Calculated properties

Compound & Symmetry & Method & Remark & E$_{form}$ [eV/atom] \\
\hline
RuGe4 & P3121 & hybrid DFT (HSE06) & - & -0.10 \\
Hg4ZnSe4Te & Imm2 & DFT (r2SCAN) & - & -0.31 \\
In$_{4}$N$_{2}$PSb & Amm2, no. 38 & DFT (r2SCAN) & - & 0.07 \\
Mg$_{6}$CuGa$_{2}$ & P-62m, no. 189 & DFT-PBEsol & - & -0.12 \\
Ba$_{3}$SiO$_{5}$ (tribarium silicate) & I4/mcm, no. 140 & rSCAN & doubtful: it includes the strain energy of another functional's geometry & -3.20 \\
C18H10Cl2Bi2 & P21/c & rVV10 & - & 0.06 \\
Sb$_{3}$S$_{2}$ & I4/mmm, no. 139 & DFT (r2SCAN) & doubtful: it includes the strain energy of another functional's geometry & 0.23 \\
Cr$_{2}$PtPdNi$_{2}$ & P4/mmm, no. 123 & DFT (r2SCAN) & not the ground state; doubtful & 0.18 \\
K$_{2}$Li$_{4}$UO$_{6}$ & P-3m1, no. 164 & DFT-PBEsol & - & -2.17 \\
AgCu$_{2}$AsS$_{4}$ & Pmn2$_{1}$, no. 31 & MS1 & doubtful: it includes the strain energy of another functional's geometry & -0.12 \\
Ba$_{3}$CaTi$_{4}$O$_{10}$ & I4/mmm, no. 139 & MACE-MPA-0 (machine-learned potential) & - & -2.94 \\
Ru$_{2}$Cu$_{3}$PtAl$_{6}$ & P4/mmm, no. 123 & DFT-PBEsol & - & -0.54 \\